Simulation summary

We ran LDA on SnC in P63mc (+1% biaxial strain in the (0001) plane) and found that its electron effective mass is 0.09 electron masses.
When rhombohedral perovskite lanthanum aluminate (ε_[11-20] = +0.75%, uniaxial) is calculated with PBE, the electron effective mass is 0.68 electron masses.